Calculated properties

optB88-vdW run on AgCl2Li (R-3m) finished: min. optical phonon freq. at Γ (imag. as negative) = 82.24 cm-1
DFT-LDA run on InP (P-6m2) finished: D(E) averaged from about 0.2 eV below to about 0.2 eV above EF = 0.475 states/eV per atom, average band velocity magnitude at EF = 8.809 10⁵ m/s, energy relative to the R-3m phase = 254.2 meV/atom